CsGeSbBr$_{6}$ [P312] | DFT (PBEsol) (remark: without LO-TO splitting) | highest zone-center phonon: 191 cm-1
AlIrF$_{6}$ [R$\bar{3}$] | mBEEF | energy of mixing from IrF3 and AlF3 in the R-3c structure: 43.35 meV/atom